DFT results

* Si(001)-2×1 with H termination, reaction Ga(CH3)3(g) + H* → Ga(CH3)2* + CH4(g) (exchange with a surface group; the two bonds swap partners) at a surface Si atom, computational cell spanning 2.36 nm^2: RPBE//r²SCAN+rVV10 (remark: not checked against measurements) adsorption energy before reaction (negative if bound) 0.26 eV, reaction energy (from the separated reactants to the separated products) -0.62 eV, reaction energy (from the separated reactants to the adsorbed products, before desorption) -0.38 eV, desorption energy of the gaseous product -0.24 eV